hexagonal RhCuSn (#194) was studied in r2SCAN meta-GGA, where its formation energy equals -0.2 eV per atom.

monoclinic PtP2S6 (#5) was studied in vdW-DF3-opt2, where its formation energy equals -0.3 eV per atom.

Within r2SCAN meta-GGA, hexagonal ThPt6B2 (#187) is found to have a formation energy of -0.7 eV per atom.

Within r2SCAN meta-GGA, monoclinic NdIrSi3H (#8) is found to have a formation energy of -0.6 eV per atom.

tetragonal K2ZnP2O6 (#113) was studied in r2SCAN meta-GGA, where its formation energy equals -2.2 eV per atom.

orthorhombic TlSrLuO4 (#62) was studied in r2SCAN+rVV10, where its formation energy equals -2.6 eV per atom.

orthorhombic Y2NiIn (#63) was studied in r2SCAN meta-GGA, where its formation energy equals -0.5 eV per atom.

Within r2SCAN meta-GGA, cubic Rb2Ba2Te3 (#199) is found to have a formation energy of -1.7 eV per atom.

rhombohedral GdZnPO (#166) was studied in r2SCAN+rVV10, where its formation energy equals -2.1 eV per atom.

Within r2SCAN meta-GGA, hexagonal PrAuSi (#194) is found to have a formation energy of -0.9 eV per atom.

rhombohedral CaNbN2 (#166) was studied in r2SCAN meta-GGA, where its formation energy equals -1.4 eV per atom.

Within r2SCAN+rVV10, hexagonal BSe (#186) is found to have a formation energy of -0.2 eV per atom.